DFT results

| crystal | symmetry | method | electronic permittivity by r2SCAN |
|---|---|---|---|
| rubidium tetrachlorocadmate | I4/mmm, No. 139 | r2SCAN | 2.67 |
| RbBaAlF6 | P63mc | r2SCAN | 2.23 |
| α-boron trioxide | - | r2SCAN | 2.69 |
| SrAlGeH | P3m1 | r2SCAN | 11.38 |